| Crystal | Space group | System | Method | Remark | E_form [eV/atom] | experimental value |
|---|---|---|---|---|---|---|
| cubic Bi12SnO20 | I23 | - | DFT (r2SCAN) | - | -1.33 | - |
| orthorhombic MoO3 | Pna21 | - | DFT (r2SCAN) | - | -2.07 | MoO3 (orthorhombic, Pnma): formation enthalpy = -745.17 kJ/mol (298.15 K, combustion calorimetry) |
| monoclinic LiSbO2 | P21/c | - | r²SCAN+rVV10 | - | -1.77 | - |
| Ni1.5Co0.5GeO4 | Fd-3m | disordered solid solution | r²SCAN+U | - | -1.59 | - |
| LaV0.625Sc0.375O3 | P21/c | random alloy | r²SCAN+U | - | -3.50 | - |
| Ta0.25Au0.75 | Im-3m | disordered solid solution | DFT (r2SCAN) | The cell didn't keep the structure that is given, since its atoms lie 0.41 Å (rms) from their sites and it was strained by 12%, so its values are those of a distorted form | 0.02 | - |
| Ag0.367Cu0.633AlO2 | R-3m | random alloy | DFT (r2SCAN) | - | -2.24 | - |
| CuAlTe0.208Se1.792 | I-42d | disordered solid solution | r²SCAN+rVV10 | - | -0.69 | - |